Calculated properties

According to HSE06, a vacancy of O next to interstitial H in HfO2 (Pca21) (remark: the atom fills the vacancy) has a binding energy (positive if they attract) (Fermi level at mid-gap) of 1.17 eV and a binding energy (positive if they attract) (between neutral defects) of 2.91 eV.